First-principles data

crystal & space group & system & method & remark & result \\
\hline
cubic Y2O3 & Ia-3 & Bi on Y's site, on the Y site with 6 O neighbours at a mean 2.28 Å, net spin 1 μB at charge -1 and 0 μB at charge -2, in a metastable form at charge -2 & HSE06 + one-dimensional multiphonon theory & one charge is never the lowest (negative U); such values missed their lab check badly, and real capture can be far faster & direct multiphonon capture cross-section at 300 K (electron capture at charge -1) 3.5e-17 cm²; direct multiphonon capture cross-section at 150 K (electron capture at charge -1) 1.1e-17 cm²; direct multiphonon capture cross-section at 450 K (electron capture at charge -1) 5.4e-17 cm²; direct multiphonon capture coefficient at 300 K (electron capture at charge -1) 5.6e-10 cm³/s; activation energy of the capture cross-section near 300 K (electron capture at charge -1) 0.03 eV \\
wurtzite GaN & - & substitutional Fe on the Ga site neighboring interstitial H ($\mathrm{Fe_{Ga}}$–$\mathrm{H_{i}}$), M$_{tot}$ = 5 μ_B at q = +1, M$_{tot}$ = 4 μ_B at q = 0, metastable state at q = 0 & DD-r²SCAN + one-dimensional multiphonon theory with HSE06 coupling & a lower electronic state was found; other routes probably dominate; depends on where the coupling is taken; such values missed their lab check badly, and real capture can be far faster & direct multiphonon capture cross-section at 300 K (hole capture at charge 0) 1.8e-22 cm² \\
4H-SiC & - & substitutional vanadium on the Si site neighboring interstitial H, at a cubic (k) Si lattice site, total spin moment 1 μB in the +1 charge state and 2 μB in the 0 charge state & HSE06 + one-dimensional multiphonon theory & other routes probably dominate; such values missed their lab check badly, and real capture can be far faster & direct multiphonon capture cross-section at 300 K (electron capture at charge +1) 6.4e-22 cm²; direct multiphonon capture cross-section at 150 K (electron capture at charge +1) 4.5e-22 cm²; direct multiphonon capture cross-section at 450 K (electron capture at charge +1) 1.4e-21 cm²; direct multiphonon capture coefficient at 300 K (electron capture at charge +1) 1.3e-14 cm³/s; activation energy of the capture cross-section near 300 K (electron capture at charge +1) 0.03 eV \\
rutile TiO$_{2}$ & #136 & substitutional Os on the Ti site ($\mathrm{Os_{Ti}}$), μ$_{tot}$(q = +3) = 1 μB, μ$_{tot}$(q = +2) = 2 μB & r²SCAN + one-dimensional multiphonon theory with HSE06 coupling & depends on the cell's size; the host also self-traps holes; from an extrapolated curve; depends on where the coupling is taken; such values missed their lab check badly, and real capture can be far faster & direct multiphonon capture cross-section at 300 K (hole capture at charge +2) 2e-15 cm² \\
diamond cubic Si & Fd-3m & Bi on Si's site next to Te on Si's site, net spin 0 μB at charge +1 and 1 μB at charge 0 & DD-r²SCAN + one-dimensional multiphonon theory with HSE06 coupling & it has rearranged away from the named sites; from an extrapolated curve; near or past the s-wave limit, so it only shows fast capture; such values missed their lab check badly, and real capture can be far faster & direct multiphonon capture cross-section at 300 K (electron capture at charge +1) 4.5e-14 cm² \\
beta-Ga$_{2}$O$_{3}$ & #12 & substitutional Au on the Ga site ($\mathrm{Au_{Ga}}$), at the Ga site with 6 O neighbors (average distance 2.00 Å), spin moment 0 μB in the +2 charge state and 1 μB in the +1 charge state & HSE06 + one-dimensional multiphonon theory & from an extrapolated curve; other routes probably dominate; depends on where the coupling is taken; such values missed their lab check badly, and real capture can be far faster & direct multiphonon capture cross-section at 300 K (electron capture at charge +2) 4.3e-19 cm²; direct multiphonon capture cross-section at 150 K (electron capture at charge +2) 2.4e-19 cm²; direct multiphonon capture cross-section at 450 K (electron capture at charge +2) 1.5e-18 cm²; direct multiphonon capture coefficient at 300 K (electron capture at charge +2) 9.7e-12 cm³/s; activation energy of the capture cross-section near 300 K (electron capture at charge +2) 0.06 eV \\
monoclinic ZrO2 & P21/c & Pt on Zr's site, net spin 0 μB at charge 0 and 1 μB at charge -1 & HISS + one-dimensional multiphonon theory with HSE06 coupling & one charge is never the lowest (negative U); the host also self-traps holes; other routes probably dominate; depends on where the coupling is taken; such values missed their lab check badly, and real capture can be far faster & direct multiphonon capture cross-section at 300 K (hole capture at charge -1) 1.6e-22 cm² \\
rhombohedral lanthanum aluminium oxide & - & Bi substituting for Al, total magnetic moment 1 μB for q = +1 and 0 μB for q = 0 & r²SCAN + one-dimensional multiphonon theory with HSE06 coupling & one charge is never the lowest (negative U); depends on where the coupling is taken; such values missed their lab check badly, and real capture can be far faster & direct multiphonon capture cross-section at 300 K (hole capture at charge 0) 1.6e-18 cm² \\